DFT results

Pb2SnSTe2 in P-3m1, (11-20) surface, 8.8 Å film by LDA => EA 4.0 eV
Cs3GaF6 (11-20) in R-3, d_slab = 13.4 Å by r2SCAN => EA 1.0 eV
HfZr2S6 in R-3, sheet, 2 layers by HSE06+D3 => EA 5.1 eV
Mg2RuH6 (111) in Fm-3m, d_slab = 7.6 Å by HSE06 => EA 1.7 eV
tetragonal perovskite CsSrCl3 (100), d_slab = 7.8 Å by PBEsol => EA 1.9 eV
WSe2, two-dimensional crystal by HSE06 => EA 3.4 eV
ZrSn3Se8 in P2/m, two-dimensional crystal, 2L by r2SCAN+D3(BJ) (remark: doubtful: the cell may not be fully relaxed) => EA 5.8 eV
Sr2AsCl in R-3m, (11-20) surface, 6.7 Å film by HISS => EA 2.6 eV